PET-OMat-S (machine-learned potential) run on ordered Y₂Se₂.₅S₀.₅ [P-1] finished: Voigt–Reuss–Hill shear modulus = 27.72 GPa, VRH Young's modulus = 68.85 GPa, highest Γ-point phonon frequency of the simulation cell = 253.5 cm^-1, ΔE_mix vs. C2/c Y₂Se₃ and C2/c Y₂S₃ = 10.16 meV atom⁻¹, Poisson's ratio (Hill) = 0.242, aggregate compressional wave velocity VP = 4.217 km s⁻¹